Computed values

Compound & Symmetry & System & Method & Result \\
\hline
BaIr & P6$_3$/mmc & - & HSE06 & density of states within about 0.4 eV of the Fermi level 1.011 states/eV per atom \\
Pd$_5$Sn (10-10) surface & R32 & thickness t = 8.3 Å & SevenNet-l3i5 (machine-learned potential) & surface energy 1.3 J/m² \\
Cu$_4$TiTe$_4$ & I-42m & point defect Cu$_\text{Ti}^{×}$, 36 atoms per supercell, pure elements as reference & r²SCAN+D3(BJ) & formation energy 3.0 eV \\
Ni$_2$In$_3$ & P-3m1 & point defect Ca$_\text{In}$ (6-fold site), site fraction 1/18 & r²SCAN+SOC & density of states within about 0.4 eV of the Fermi level 0.339 states/eV per atom \\